[PBEsol] [1-210](20-23) STGB of hcp Ru (remark: the same calculation in r2SCAN missed its lab check): σGB (grain boundary energy) = 1.888 J/m2
[r2SCAN + T-matrix] α-aluminium oxide, point defect La_Al, charge q = 0, with off-site relaxation of La (remark: not checked against measurements): resonance frequency for phonon scattering = 3.6 THz
[HSE06 + Boltzmann transport with a constant mean free path] LaAuBi2 [P4/nmm, No. 129], structure optimized with r2SCAN (remark: the same calculation in r2SCAN missed its lab check; without dispersion, so weakly bound layers or chains may lie too far apart; may not be converged; so anisotropic that a polycrystal's value can lie far from the mean): weak-field ordinary Hall coefficient at 295 K with the magnetic field along the a axis = -0.803 ×10⁻¹⁰ m³/C, low-field ordinary RH (295 K, H ∥ c) = -0.113 ×10⁻¹⁰ m³/C, direction-averaged ordinary low-field Hall coefficient RH at 295 K (negative for electrons) = -0.573 ×10⁻¹⁰ m³/C
[rev-vdW-DF2] NH2 on the silicon-terminated PtSi(011) surface, Miller index referred to axes b < a < c: net QTAIM charge on the adsorbate = -0.71 e, ΔΦ (after minus before adsorption) at one adsorbate per 1.58 nm² = -0.29 eV, highest adsorbate normal-mode frequency (harmonic approximation) = 3554 cm-1
[PBEsol] perovskite SrTiO3:Ba (4 Ba_Sr per 8 f.u.), one quasi-random cell, (001) film clamped to the lattice of SrRuO3, space group P42mc (remark: not checked against measurements; for one orientation of the dopants): total-energy difference (strained minus stress-free cell) = 4.9 meV per formula unit, avg. in-plane stress (tensile +, compressive −) = -1.7 GPa, externally imposed biaxial lattice strain (tension taken as positive) = -1.04 %
[PBEsol] carbon [Fd-3m, No. 227], point defect As_C, net charge +1 e (remark: from a small supercell, whose images affect the defect strongly): diagonal element of the isotropic on-site force-constant matrix of As = 54.7 eV/Å²
[PBEsol ΔSCF on r2SCAN+rVV10 geometries] HfO2(-111) (monoclinic, hydroxylated, 2.3 terminal OH nm⁻² + 2.3 bridging OH nm⁻²), C atom (bonded to N and 3 C; one of 2 alike) of intact adsorbed SiH2(NHtBu)2, coverage = 0.76/nm2 (remark: its lab check passed, but had no case like this): C 1s core ionization energy (relative to the vacuum level of the surface with no adsorbate, calibrated using one experimental peak) = 290.81 eV
[transition-state theory on rev-vdW-DF2//r2SCAN+rVV10] amorphous InGaZnO4 with an areal OH density of 6.9 groups/nm², reaction O-H* + Hf(NMe2)4 → O-Hf(NMe2)3* + HNMe2 (first ligand exchange), surface cell area 1.16 nm² (remark: r2SCAN+rVV10 missed its lab check on barriers; a barrierless path may exist; a higher saddle may lie on the way; a lower path may exist; a more strongly bound state lies off this path; one patch of a glass that a learned potential made): log10 of the rate constant in s⁻¹ from the adsorbed state at 100 °C = 8.3, log10 of the rate constant in s⁻¹ from the adsorbed state at 200 °C = 9.2, log10 of the rate constant in s⁻¹ from the adsorbed state at 300 °C = 9.8, log10 of the rate constant in s⁻¹ from the adsorbed state at 400 °C = 10.2
[ωB97X-D3(BJ)] gaseous Ru(dmbd)(CO)3⁺, doublet, cation of: tricarbonyl(2,3-dimethylbutadiene)ruthenium: Ru Hirshfeld charge = 0.37 e, Hirshfeld charge on the 2,3-dimethylbutadiene ligand = 0.36 e, Hirshfeld charge on each CO ligand = 0.09 e, Hirshfeld spin population ρ_spin(Ru) = 0.54, Hirshfeld spin population on the 2,3-dimethylbutadiene ligand = 0.27, minimum stockholder (Hirshfeld) spin population summed over C and O of one carbonyl ligand = 0.05
[r2SCAN] Ga/Nb-codoped Hf0.5Zr0.5O2 in the antipolar Pbca phase, 12.5 cation% Ga and 12.5 cation% Nb, fully relaxed Hf12Zr12Ga4Nb4O64 supercell, one special quasi-random structure (remark: not checked against measurements): short lattice constant of the pseudocubic cell = 4.974 Å, second-longest pseudocubic lattice parameter = 5.045 Å, maximum pseudocubic lattice parameter = 5.197 Å
[r2SCAN + T-matrix and Boltzmann transport] wurtzite gallium(III) nitride, point defect Br_N, +2 charge state, excluding phonon scattering by free carriers, isotropic average (remark: this method missed its lab check on dopants that give free carriers; the defect's scattering is probably a little low): κL at 300 K with 1 × 10¹⁷ defects/cm³ = 240 W/mK, lattice thermal conductivity at 300 K for a defect concentration of 1 × 10¹⁸ cm⁻³ = 233 W/mK, kL (300 K, defect conc. 1e19 cm⁻³) = 190 W/mK, phononic thermal conductivity at 300 K with 1 × 10²⁰ defects per cubic centimeter = 98.0 W/mK, lattice thermal conductivity at 300 K for a defect concentration of 1 × 10²¹ cm⁻³ = 37.8 W/mK
[r2SCAN] tungsten [Im-3m, No. 229], free-standing 0.63 nm thick (100) film, 4 monolayers (remark: magnetic here, unlike the bulk, perhaps spuriously): separation of atomic planes 1 and 2 from the top after relaxation = 1.337 Å, separation of atomic planes 2 and 3 from the top after relaxation = 1.741 Å, separation of atomic planes 3 and 4 from the top after relaxation = 1.337 Å
[CCSD(T)//ωB97X-D3(BJ)] gaseous BMe3(OH2), name: aquatrimethylboron (remark: not checked against measurements; the ion is at best metastable; a dipole-bound anion wouldn't show in this basis): adiabatic electron affinity (anion is a weakly bound complex of fragments) = -0.60 eV
[r2SCAN+rVV10] amorphous H12Si108 (a-Si:H, 10 at.% H), reaction Si-H + H2O → Si-OH + H2 of one molecule with one Si-H bond, at one 1.5 Å bond picked for a low transition state, with the attacked Si bonded to H at 1.50, Si at 2.30, Si at 2.32 and Si at 2.32 Å, and the leaving H to 1 Si, at the transition state (remark: a learned potential made the glass): imaginary frequency ωi of the unstable mode in an otherwise rigid glass = 1238 cm-1, Si–H distance for the scissile bond (attacked to departing atom) = 1.77 Å, distance between the attacked Si and the O of the molecule = 1.86 Å, separation between the incoming molecule's O and the transferred H = 1.14 Å, H(leaving)–H(transferred) distance = 1.16 Å
[BEEF-vdW on rescaled rev-vdW-DF2 geometries] H penetration into Mo(110), H coverage 14.3 nm⁻² (8 per cell), least strongly bound atom, lowest-energy subsurface site at depth ≤ 2.15 Å → lowest-energy site at depth 2.15–4.3 Å, others stay on the surface (remark: not checked against measurements): overall barrier height excluding zero-point energy = 0.44 eV
[RPBE//rev-vdW-DF2] CF2C(O)CC(CF3)O(ads) → CC(CF3)O(ads) + CF2CO(ads) on Rh(211) (remark: not checked against measurements): ΔE_rxn (species adsorbed separately) = -0.52 eV
[transition-state theory on r2SCAN+rVV10] a-SiO2 slab with 4.1 surface OH per nm², reaction Ru(dmbd)(CO)3 → Ru(dmbd)(CO)2* + CO (Ru(dmbd)(CO)3 = tricarbonyl(2,3-dimethylbutadiene)ruthenium) at a full inhibitor layer of trimethoxy(propyl)silane (bound by Si(nPr)(OMe)3 + H* → SiC5H13O2* + CH4O; 2.8 per nm²), less one molecule per cell,, 1.45 nm² periodic slab, gas held at 10 Pa (remark: not checked against measurements; from a constrained structure, not a true saddle; one patch of a glass that a learned potential made; the products lie above the transition state; the slab has a lower form; with estimated vibrations): log10 of the frequency factor for reaction of the adsorbed molecule in s⁻¹ at 250 °C = 11.1, common logarithm of the forward reaction rate coefficient (per second, from the adsorbed state) at 250 °C = -10.2
[ωB97M-V//ωB97X-D3(BJ)] gaseous Sc(SH), name: (sulfanyl)scandium (remark: a ground state's spin is unsure; spin-contaminated): Sc 4s component of the MO emptied upon vertical ionization = 66 %, Sc 3d component of the MO emptied upon vertical ionization = 22 %, vacated-MO fraction outside the free atoms' occupied AO shells (vertical ionization) = 11 %, root-mean-square orbital radius r_rms of the electron removed by vertical ionization = 1.9 Å
[transition-state theory on rev-vdW-DF2 with r2SCAN+rVV10's prefactor] single F_ad on clean NiSi(010) (standard Pnma setting, b shorter than a and c) (remark: the same calculation in r2SCAN+rVV10 missed its lab check on barriers; probably depends on the cell's size; the thin slab distorts; the surface is metastable, as it has a lower form): hop frequency per pathway in the second easiest direction at 25 °C = 2.5e-21 s⁻¹, hop frequency per pathway in the second easiest direction at 100 °C = 1.3e-14 s⁻¹, hop frequency per pathway in the second easiest direction at 250 °C = 6.1e-07 s⁻¹, hop frequency per pathway in the second easiest direction at 400 °C = 0.011 s⁻¹
[PBEsol ΔSCF on r2SCAN+rVV10 geometries] bare RuAl(110), surface Al atom (bonded to 6 Ru and 2 Al, and to Nb of the adsorbate; 0.3 Å below the adsorbate-free surface's top heavy atom) beside intact adsorbed NbCl5, coverage 1.00 per nm² (remark: its lab check passed, but had no case like this; at best metastable, as a reacted form is lower): Al 2p3/2 BE shift from the substrate signal = -0.23 eV
[PBE0-D3(BJ)//ωB97X-D3(BJ)] gaseous CFBrI, name: bromofluoroiodomethyl radical (remark: not checked against measurements): IP_vert = 8.53 eV, EA_vert = 0.94 eV, AEA = 2.27 eV, anion vertical electron detachment energy (VEDE) = 3.27 eV
[r2SCAN ΔSCF on r2SCAN+rVV10 geometries] bare (010) face of beta-Ga2O3, surface Ga atom (bonded to 4 O; 0.7 Å below the adsorbate-free surface's top heavy atom) beside reacted EtSH (split into C2H5S (on Ga) and H (on O)), coverage = 0.73/nm2 (remark: its lab check passed, but had no case like this; the surface is metastable, as it has a lower form; other products may be lower): Ga 2p3/2 BE shift from the substrate signal = 0.99 eV, initial-state contribution to the Ga 2p3/2 core-level shift relative to the substrate peak = 0.99 eV, screening component of the substrate-referenced gallium 2p3/2 binding-energy shift = 0.00 eV
[r2SCAN-D4/SMD//B3LYP-D4 with no outer waters] aqueous conversion of [Si(C3H3O4)(OH)3] (tetrahedral, singlet, ligand bound by 1 carboxyl O, protonated at carboxyl O) to [Si(C3H2O4)(OH)2] (tetrahedral, singlet, ligand bound by 2 carboxyl O), balanced by liquid water; ligand, in any protonation state: malonate (remark: not checked against measurements): Gibbs energy change under standard-state conditions at 25 °C = 13.7 kJ mol⁻¹
[r2SCAN] amorphous In-Ga-O with In:Ga = 3:1, In atom (bonded to 6 O; 3.46 Å from the defect) at interstitial H (charge -1; as a hydroxyl; nearest metals In at 2.6 Å, In at 2.6 Å, In at 3.2 Å, Ga at 3.2 Å and In at 3.3 Å) (remark: such values missed their lab check, which had only other elements; a learned potential made the glass; it may ionize in a larger cell; metals trap two of the electrons, and in HSE06 such forms are almost never as stable as charge +1): ¹¹⁵In nuclear quadrupole coupling constant (C_Q) = -195 MHz, electric field gradient asymmetry parameter = 0.65